Computed values

[r2SCAN meta-GGA] NbSi₂ (space group P6₂22, #180), substitutional La on the Nb site: net Bader charge of lanthanum = 0.96 e, local magnetic moment on La = 0 Bohr magnetons, relaxation volume ΔV_rel = 20.6 Å³, shortest lanthanum-silicon distance = 2.76 angstrom, shortest lanthanum-niobium distance = 3.27 angstrom
[r2SCAN meta-GGA] interstitially incorporated La in amorphous Ru₅₀Ti₅₀, starting positions at the largest voids, after relaxation, mean over sites (remark: a learned potential made the glass): atoms-in-molecules (AIM) charge on La in its relaxed site = 0.88 e, Bader volume of La at its equilibrium site = 19.6 Å³, on-site magnetic moment of lanthanum in its relaxed configuration = 0 Bohr magnetons, minimum interatomic distance to La at its resting site = 2.64 angstrom